DFT results

AgCd$_{2}$AlTe$_{4}$ (I$\bar{4}$2m), at 6 GPa
functional: r2SCAN meta-GGA
mean electronic relative permittivity: 7.525
long-wavelength refractive index (mean over directions): 2.743

Na2InGaS4 (I-4)
functional: evGW@r2SCAN
calculated band gap: 4.42 eV

KLiO (P4/nmm)
functional: HSE06 hybrid DFT
remark: doubtful: it includes the strain energy of another functional's geometry
formation energy: -1.43 eV/atom

Ti$_{6}$Al$_{3}$C$_{2}$N (Cm), +2.4% biaxial strain in the (010) plane
functional: r2SCAN meta-GGA
remark: without LO-TO splitting
highest zone-center phonon: 684 cm-1